{"formula": "Gd8MnAl7O24", "sg": "P-1", "case": "(021) surface", "xc": "r2SCAN meta-GGA", "surface energy [J/m²]": 1.45}
{"formula": "Ga2SiTe", "sg": "I-42d", "xc": "HSE06 hybrid DFT", "calculated least direct gap [eV]": 1.59, "calculated band gap with spin-orbit coupling [eV]": 1.27, "density [g/cm³]": 4.71, "energy above competing phases [meV/atom]": 28}
{"formula": "PbMg7Sc16O32", "sg": "P-43m", "xc": "r2SCAN, Reuss's bound at 300 K", "Reuss bulk modulus at 300 K by r2SCAN [GPa]": 147.6}
{"formula": "NaNbS2", "sg": "P6_3/mmc", "xc": "r2SCAN meta-GGA", "density [g/cm³]": 4.18, "energy above competing phases [meV/atom]": -53, "cohesive energy [eV/atom]": 4.79}
{"formula": "Zr15InSi16", "sg": "Cm", "case": "dilute In solute", "xc": "r2SCAN meta-GGA", "remark": "with the In on Si", "heat of solution of the dopant [eV]": 0.56, "heat of solution of the dopant at saturation [eV]": 0.80, "change of volume by one atom of the dopant [Å³]": 10.7, "binding energy of the dopant with a vacancy [eV]": 0.08}
{"formula": "Y5SbTe4", "sg": "I4/mmm", "xc": "r2SCAN+rVV10", "formation energy [eV per atom]": -1.54}
{"formula": "Y3Ni6Sn5", "sg": "Immm", "xc": "r2SCAN meta-GGA", "volume [Å³ per atom]": 18.2}
{"formula": "Y16Bi15CoO48", "sg": "P1", "xc": "r2SCAN meta-GGA", "calculated band gap [eV]": 1.33}
{"formula": "Sr2ZnAl", "sg": "R3m", "xc": "r2SCAN meta-GGA", "volume [Å³ per atom]": 36.0}
{"formula": "Ti3Co4Cu", "sg": "P4/mmm", "xc": "r2SCAN meta-GGA", "formation energy [eV per atom]": -0.27}
{"formula": "Sr2PdZn", "sg": "Amm2", "xc": "r2SCAN+rVV10", "net magnetic moment [μB per atom]": 0.00}
{"formula": "(10-1) Li3AgZn surface", "sg": "P2_1/m", "xc": "RPBE", "adsorption energy of H by RPBE [eV]": -0.40}
{"formula": "(331) TiNbRe2 surface", "sg": "Fm-3m", "xc": "r2SCAN meta-GGA", "surface energy [J/m²]": 3.38}
{"formula": "Ba3Al2O6", "sg": "I4/mmm", "xc": "HSE06 hybrid DFT", "calculated band gap [eV]": 3.06}
{"formula": "ZrNb3Al2C2", "sg": "Cm", "xc": "r2SCAN meta-GGA", "remark": "28% if the elements aren't told apart", "share of the equilibrium shape on its main form of face [%]": 21}
{"formula": "Cu2MgSiSe4", "sg": "Pmn21", "xc": "r2SCAN+rVV10", "energy of the cheapest swap of two unlike atoms [eV]": 0.27}
{"formula": "Cu2HgIn2S5", "sg": "Cm", "xc": "HSE06+D3", "volume [Å³ per atom]": 21.4}
{"formula": "Ti2VO5", "sg": "C2/c", "case": "(10-1) surface", "xc": "r2SCAN+U", "remark": "with the NH3 split", "adsorption energy of NH3 on a metal or metalloid ion [eV]": -2.05}
{"formula": "La2Sn5", "sg": "Cmmm", "case": "(171) surface", "xc": "r2SCAN meta-GGA", "work function [eV]": 3.52}
{"formula": "(110) SrGeSe2 surface", "sg": "Pmc2_1", "xc": "r2SCAN+rVV10", "ionization potential [eV]": 4.26}
{"formula": "AgHg2GaS4", "sg": "I-42m", "xc": "QSGW", "least direct gap by QSGW [eV]": 1.66}
{"formula": "CaCuO2", "sg": "P4/mmm", "xc": "r2SCAN meta-GGA", "net magnetic moment [μB per atom]": 0.00}
{"formula": "shandite-type Pd3Pb2S2", "xc": "r2SCAN meta-GGA", "density [g/cm³]": 9.09, "energy above competing phases [meV/atom]": 9, "cohesive energy [eV/atom]": 3.89, "states at Fermi level [per eV per atom]": 0.26, "lab value": "Pd3Pb2S2 (laflammeite, monoclinic): density = 9.41 g/cm³ (natural mineral, calculated from X-ray cell)"}
{"formula": "tetragonal GdC2", "xc": "r2SCAN meta-GGA", "formation energy [eV per atom]": -0.31, "lab value": "formation enthalpy = -101.2 kJ/mol (298 K, solid-state galvanic cell)"}